Simulation summary

formula, space group, method, result
K3BiF6, "P21/c, #14", r2SCAN+rVV10, total magnetic moment per atom 0.00 Bohr magnetons per atom
LaCuMgS3, "Cmcm, #63", HSEsol, calculated lowest direct bandgap 2.26 eV; calculated density 4.78 g/cc; formation energy with respect to competing phases 16 meV per atom
NaLiSn2S5, "Ama2, #40", r2SCAN, calculated density 3.08 g/cc; E_coh per atom 3.46 eV atom⁻¹
NbFeSi, "Pnma, #62", PBE, V/N 13.5 Å³/atom
KCdP, "P4/nmm, #129", HSEsol, V/N 25.0 Å³/atom
La2Be2TiO7, "P-421m, #113", r2SCAN, total magnetic moment per atom 0.00 Bohr magnetons per atom
PtAl, Fm-3m, r2SCAN, V/N 16.5 Å³/atom
LaFeAs2, "P21/m, #11", r2SCAN, calculated density 6.78 g/cc; formation energy with respect to competing phases 40 meV per atom; E_coh per atom 4.52 eV atom⁻¹; electronic density of states at the Fermi level N(EF) 0.25 per eV per atom
Li3CaMnN3, "R-3, #148", PBE, V/N 10.9 Å³/atom
Ir2As, "Fm-3m, #225", r2SCAN, rigidity modulus 89 GPa; Young's modulus 239 GPa
LiVO(PO4), "Cmme, #67", r2SCAN, total magnetic moment per atom 0.00 Bohr magnetons per atom
(NS2Cl4)2(SO4), C2, r2SCAN+D4, V/N 21.1 Å³/atom